Simulation summary

At the PET-MAD-S 1.6 (machine-learned potential) level, a (010)-oriented surface of monoclinic K2PbSiTe4 (space group C2/m) (film 6.3 angstroms in thickness) shows a specific surface energy of 0.17 J m-2.
According to HSE06@PBE, a (010)-oriented surface of monoclinic GeSi2N4 (space group P21/m) (film 4.4 angstroms in thickness) has a valence band maximum below the vacuum level of 6.77 eV.
According to r²SCAN, tantalum replacing tin (TaSn) (site 1 of 2) in rhombohedral MgCdSn2O6 (space group R3) (1 in every 8 substituted) has a calculated largest gap near EF of 2.515 eV and a calculated energy gap between occupied and unoccupied states of 0.000 eV.
According to LDA, the (11-20) surface of La2GaAlO6 (space group R-3) (8.1 Å film) has a calculated Eg (direct) of 3.314 eV.
At the RPBE level, GaAlP2 (space group R3m) shows an atomic volume of 21.6 Å^3/atom.
At the PBEsol level, the (11-20) surface of ZrTiN2 (space group P-6m2) (7.6 Å film) shows a mean nearest-neighbor separation of 2.067 Å, a slab thickness between the outermost nuclei of 6.195 Å and a separation of the closest pair of atoms of 1.965 Å.
At the PBEsol level, AgPtGa8 (space group C222) shows a density ρ of 8.020 g/cc, a mean nearest-neighbor separation of 2.600 Å, a unit-cell parameter a of 5.484 Å, a unit-cell edge length b of 11.67 Å, a lattice parameter c of 5.571 Å and an average distance d_avg from Pt to the 8 nearest atoms of 2.597 Å.
At the PBEsol level, In4Al4P4SbAs3 (space group Cm) shows a conduction-band effective mass of 0.08 m0.